DFT results

Crystal & Theory & Remark & Result \\
\hline
P2_1/m Nb2Se3(10-1)/Fm-3m BaF2(110) interface & r2SCAN+rVV10 & this method failed a lab check: work of separation & work of separation 0.395 J/m² \\
P6/mmm LaCu2(10-11)/Pmmn Cu3Ge(001) interface & r2SCAN+rVV10 & - & work of separation 2.49 J/m²; shortest distance across 2.34 Å; contact potential -1.44 eV \\